{"compound": "delafossite AgScO2", "method": "HSE", "HSE06 lattice thermal conductivity in the a direction at 300 K from the phonon BTE [W/(m K)]": 21.70, "b-axis lattice thermal conductivity at 300 K (HSE06, phonon BTE) [W/(m K)]": 21.70, "κ_L,c (300 K, BTE, HSE06) [W/(m K)]": 31.96, "phonon mean-free-path at a normalised accumulated thermal conductivity of 0.5 at 300 K (Peierls–Boltzmann equation, HSE06) [nm]": 58.3, "isotropic average of κ_l at 300 K in the absence of isotopic disorder (HSE06 Boltzmann transport calculation) [W/(m K)]": 25.29, "Γ_4ph/Γ_total of heat-carrying modes (300 K, BTE, HSE06) [%]": 15.2}
{"compound": "InTe2", "space_group": "Cmcm, orthorhombic", "method": "r²SCAN", "mass density [g/cm³]": 6.48, "E_compound − E_competing phases [meV atom⁻¹]": 95, "cohesive energy per atom [eV/atom]": 2.60, "electronic DOS g(E_F) [per eV per atom]": 0.19}